Calculated properties

rev-vdW-DF2 gives W in place of one Cu atom 2.1 Å below the Cu(111) surface (remark: this method missed its lab check on pure metals) a W_Cu defect formation energy with chemical potentials from solid W and solid Cu of 2.26 eV and a ΔE_seg (this site minus the equivalent site at 4.1 Å depth) of 0.10 eV.
rev-vdW-DF2 predicts that Ti in place of one Mo atom 1.7 Å below the Si-terminated hexagonal MoSi2(10-11) surface (remark: this method missed its lab check on pure metals) has a Ti_Mo defect formation energy with chemical potentials from solid Ti and solid Mo of -0.55 eV and a ΔE_seg (this site minus the equivalent site at 4.6 Å depth) of -0.19 eV.
RPBE on rescaled rev-vdW-DF2 geometries predicts that O in place of one Si atom 5.4 Å below the Si-terminated C49-TiSi2(021) surface (axes a < c < b) (remark: the same calculation in rev-vdW-DF2 missed its lab check on pure metals; the real surface would probably be partly covered by its own adatoms) has an O-for-Si substitutional energy with μ(O) = E(H2O, gas) − E(H2, gas) and μ(Si) = E(solid Si) per atom of 1.90 eV.
rev-vdW-DF2 gives Ru_Sc in Al3Sc(111) (Al/Sc-terminated, site depth 4.9 Å) (remark: this method missed its lab check on pure metals) a Ru_Sc defect formation energy with chemical potentials from solid Ru and solid Sc of 1.62 eV.